Computed values

Crystal  Case  Method  Remark  Result
(2×1)-reconstructed Si(100) surface with each dimer capped by one OH and one H and all OH on the same side of the row  band of the Si-O stretch of OH bonded to Hf and Si (one mode per cell) at the reacting site after the step O-H* + HfCl4 → O-HfCl3* + HCl, 1.2 nm² cell  GGA-PBEsol  not checked against measurements; the product may have lower forms  IR intensity per cell with the field normal to the surface 38 km/mol
pristine Ru(0001)  band of the in-plane vibration of H bonded to three Ru (the lower in wavenumber of 2 such; one mode per cell) at the reacting site before the step OMe* + H* → MeOH (earlier: MeOH dissociates at a bond to H), 1.0 nm² cell  r²SCAN+rVV10  not checked against measurements  IR intensity per cell with the field normal to the surface 0.0 km/mol
(110) face of GaAs whose topmost Ga atoms each carry one OH and whose topmost As atoms each carry one H  band of the bend of AsH bonded to three Ga (12 modes per cell), 1.4 nm² cell  GGA-PBEsol  not checked against measurements  IR intensity per cell with the field normal to the surface 1.4 km/mol
β-Si3N4(0001) with 6.0 NH2 and 6.0 NH per nm²  band of the symmetric N-H stretch of weakly hydrogen-bonded NH2 bonded to Si (the lower in wavenumber of 2 such; 2 modes per cell) at the reacting site after the step N-H* + MoCl5 → N-MoCl4* + HCl, 1.5 nm² cell  rev-vdW-DF2  not checked against measurements; the product may have lower forms  IR intensity per cell with the field normal to the surface 55 km/mol
pristine Cu(111)  band of the rock of CH2 bonded to C and S (mixed with the rock of CH3 bonded to C; one mode per cell) at the reacting site after the step EtSH → SEt* + H* (EtSH dissociates at a bond to H), 0.9 nm² cell  rev-vdW-DF2  not checked against measurements; the product may have lower forms  IR intensity per cell with the field normal to the surface 1.9 km/mol
hydroxylated α-Al2O3(0001) surface with 15.3 bridging OH groups per nm²  band of the bend of OH bonded to two Al and Hf (mixed with the skeletal bend at CH bonded to two C; the 3rd highest in wavenumber of 3 such; 3 modes per cell) at the reacting site after the step O-H* + Hf(MeCp)2Me(OMe) → O-Hf(MeCp)2(OMe)* + CH4, 1.4 nm² cell  rev-vdW-DF2  not checked against measurements; the product may have lower forms  IR intensity per cell with the field normal to the surface 14 km/mol
AlN(10-10), with one NH2 on each top Al and one H on each top N  band of the scissor of NH2 bonded to Al (2 modes per cell) at the reacting site after the step N-H* + Hf(NMe2)4 → N-Hf(NMe2)3* + HNMe2, 0.9 nm² cell  GGA-PBEsol  not checked against measurements; the product may have lower forms; rough, from few k-points  in-plane IR intensity per cell (x + y) 50 km/mol
otherwise H-covered 3C-SiC(001)-2×1  band of the Si-H stretch of SiH bonded to two C and Si (one mode per cell) at the reacting site after the step C2H2(g) → C2H2* (at the two atoms of one dimer (bare Si and bare Si)), 1.5 nm² cell  GGA-PBEsol  not checked against measurements; the product may have lower forms  IR intensity per cell with the field normal to the surface 12 km/mol